Calculated properties

The (101) surface of Ag₆SiO₄(SO₄) [No. 141] was studied in r²SCAN, where its adsorption energy of H on an anion equals -0.48 eV.
Ti5O6 [Cc] was studied in r2SCAN+U, where its bulk modulus equals 157 GPa.
Y₅AgBi₃ [No. 193] was studied in r²SCAN, where its largest atomic moment equals 0.33 μB, its magnetisation equals 0.09 T, its size of the spin polarisation at Fermi level equals 6 % and its lead of parallel spins over the best other order equals 5 meV per magnetic atom.
ZrCoSn [No. 189] was studied in r²SCAN, where its formation energy equals -0.4 eV/atom.
Within GGA-PBEsol, CeZr₂CN₂ [No. 12] is found to have a bulk modulus of 216 GPa.
Within HSE06+D3, CuCl₂ [No. 58] is found to have a formation energy of -0.7 eV/atom. When CuCl2 (C2/m) is measured, the formation enthalpy is -0.7604 eV/atom (298 K).
Within r²SCAN, the AgTaO₃(01-18) surface [No. 167] is found to have a surface energy of 1.0 J/m2.
Within PBE0, Ba₇Ca₈Ni(O₂)₁₆ [No. 1] (non-spin-polarized) is found to have a formation energy of -1.8 eV/atom.